Calculated properties

crystal; space group; functional; remark; formation energy referenced to the I4/mmm phases of EuGa4 and EuAl4 [meV/atom]
tetragonal EuAl2Ga2; No. 139; PBEsol; doubtful: it includes the strain energy of another functional's geometry; -75.72